Simulation summary

Calculations on ZnHg<sub>2</sub>SSe<sub>2</sub> in Cmc2<sub>1</sub>, no. 36 with DFT-PBEsol yield a formation energy of -0.36 eV/atom.
With SevenNet-l3i5 (machine-learned potential), we obtain for Pt10AlGaAs2 in I4/mmm (remark: without LO-TO splitting) a highest-frequency Γ mode without LO–TO splitting of 237 cm^-1.
Calculations on Mg3Zn5S6Te2 in P3m1 with hybrid DFT (HSE06) yield a volume of 23.2 Å3/atom.
With DFT-PBEsol, we obtain for AuBa<sub>2</sub>N in R-3m, no. 166 a lowest zone-center optical phonon frequency (negative if imaginary) of 54.27 cm^-1.
Calculations on C<sub>23</sub>H<sub>6</sub>F<sub>10</sub>O<sub>2</sub>S<sub>2</sub> in P-1, no. 2 (at 1 GPa) with DFT (LDA) (remark: doubtful) yield a m<sub>e</sub>* of 5.83 m₀.
Calculations on ZnCdMg<sub>4</sub>S<sub>6</sub> in P2/m, no. 10 with SCAN0 yield a computed VBM–CBM gap of 3.49 eV.
With BEEF-vdW, we obtain for SbRuO3 in No. 221 (remark: without LO-TO splitting) a highest-frequency Γ mode without LO–TO splitting of 503 cm^-1.
With B3PW91, we obtain for CsNaMg2P2 in P4mm a computed VBM–CBM gap of 2.30 eV.